Computed values

We ran HSE06 on r2SCAN geometries on an extra tungsten atom in a borosilicate glass with four B to 15 Si atoms (charge +1, Fermi level at mid-gap, mean over cells' lowest sites) (remark: not checked against measurements; the glass is a bond-switching model) and found that its solution energy relative to a free W atom is -1.82 eV.

When Ir_N in TaN (P-62m) (rich limits set by the pure elements or spontaneous vacancies, ignoring other compounds) is calculated with RPBE on r2SCAN geometries (remark: not checked against measurements; may not be converged with the cell's size), the dissolution energy of Ir from bulk Ir (Ta-rich) is 5.15 eV and the dissolution energy of Ir from bulk Ir (N-rich) is 7.12 eV.

When Nbᵢ in Ta₅N₆ (P6₃/mcm) is calculated with RPBE on r2SCAN geometries (remark: not checked against measurements), the heat of solution of Nb from bulk niobium is 1.67 eV.

When Pt_N in Ta₄N₅ (I4/m) (the lowest of the inequivalent sites) is calculated with RPBE on r2SCAN geometries (remark: not checked against measurements), the solution energy of Pt relative to bulk Pt and N₂ is 3.30 eV.

We ran optB86b-vdW on r2SCAN geometries on Osᵢ in MoN (Pnma) (remark: not checked against measurements; the perfect host can distort, which makes this less sure) and found that its heat of solution of Os from bulk osmium is 7.94 eV.

When Ca_W in W (Pm-3n) (the lowest of the inequivalent sites) is calculated with PBEsol on r2SCAN geometries (remark: not checked against measurements), the heat of solution of Ca from bulk calcium is 3.68 eV.

We ran r2SCAN on r2SCAN+rVV10 geometries on one triplet O2 molecule in Zr₂Al₂O₇ with an amorphous structure (at one cell's lowest site, centred 2.23 Å from the nearest atom of the undisturbed glass, closest contact O to O 2.29 Å) (remark: not checked against measurements; a learned potential made the glass; bonds of the glass change; the search can miss sites where the gas takes an electron or reacts) and found that its incorporation energy relative to the isolated gas species (negative if bound) is 1.14 eV.

We ran r²SCAN on P trapped at a vacancy of Mo in Mo3Al (Pm-3n) (P next to 11 Mo and 1 Al, one Al atom moved from its own site to a site of Mo, including the vacancy's formation, P taken from P2 gas, removed Mo referred to the pure element) (remark: not checked against measurements) and found that its energy of solution ΔE_sol (ZPE not included) is -0.10 eV and its E_sol (with ZPE) is -0.08 eV.